Calculated properties

W on Ge's site in rutile GeO2 (space group P42/mnm) (charge +1, spin 1/2, about D2h symmetry, nucleus: Ge with 6 O at 1.85 to 1.92 Å, 2.95 Å from the atom with the most spin, mean of 2 alike) was studied in DD-PBE0 on HSE06 geometries (remark: the sign means little, as η is near 1), where its quadrupole coupling eQVzz/h of ⁷³Ge equals -19.0 MHz.